Calculated properties

According to GGA-PBEsol, orthorhombic SrBaSi4 [C222_1] has a shear modulus (Hill average) of 34.66 GPa, a Young's modulus (Hill average) of 87.29 GPa, a highest zone-centre vibration of the computed cell of 405.0 cm⁻¹, an energy of mixing from BaSi2 and SrSi2 in the P4332 structure of 0.412 meV/atom, a Poisson's ratio (Hill average) of 0.259 and a longitudinal speed of sound in a polycrystal of 5.206 km/s. According to GGA-PBEsol, orthorhombic ZnLa2Si [Amm2] (same cell size and shape as La2AlSi) has a calculated band gap of 0.00 eV. At the PET-MAD-S 1.6 (machine-learned potential) level, AuAg3 [I4/mmm] shows a volume of 17.6 Å³/atom. At the r²SCAN level, monoclinic PtPd7B4 [Cm] shows a density of states within about 0.4 eV of the Fermi level of 0.256 states/eV per atom, a highest zone-centre vibration of the computed cell of 671.7 cm⁻¹ and an energy of mixing from Pd2B and Pt2B in the Pnnm structure of -12.74 meV/atom. At the vdW-DF level, YCoSi [P4/nmm] shows a net moment of 0.06 μB/atom. According to GGA-PBEsol, Sr2PdPt [R3m] has an elastic Debye temperature of 140.5 K. According to GGA-PBEsol, monoclinic Y6Sb3TeSe2 [C2/m] has a density of states within about 0.4 eV of the Fermi level of 0.383 states/eV per atom, a shear modulus (Hill average) of 40.61 GPa, a Young's modulus (Hill average) of 102.5 GPa, a highest zone-centre vibration of the computed cell of 200.6 cm⁻¹, an energy of mixing from Y2SbTe and Y2SbSe in the P4/mmm structure of -1.743 meV/atom and a Poisson's ratio (Hill average) of 0.263. According to r2SCAN+D4, monoclinic InAg3Cu [Cm] has a volume of 16.8 Å³/atom.